Calculated properties

- HfZrO4 (space group Pc), Ga on Hf's site, polar orthorhombic phase, Hf and Zr in alternate (001) planes, charge +1, spin 1, about C1 symmetry, nucleus: Zr with 7 O at 2.02 to 2.35 Å, 2.35 Å from the atom with the most spin: HSE06 hybrid DFT (remark: a lower, rearranged state exists; the isotropic part is numerically unsure by about 3 MHz; the isotropic part lacks core polarization) isotropic hyperfine parameter a for zirconium-91 4.67 MHz
- monoclinic zirconium(IV) oxide, oxygen divacancy (V_O–V_O), charge -1, spin 1/2, on the O site with 4 Zr at a mean 2.21 Å and the O site with 4 Zr at a mean 2.21 Å, about Ci symmetry, nucleus: Zr with 6 O at 2.05 to 2.26 Å, 3.46 Å from the atom with the most spin, mean of 2 alike: DD-PBE0 on HSE06 geometries (remark: hardly checked against measurements for such a metal; much of the isotropic part may be the PAW potential's error; the isotropic part is numerically unsure by about 3 MHz; the orbital term is left out, and may be large; the isotropic part lacks core polarization) isotropic hyperfine parameter a for zirconium-91 -1.05 MHz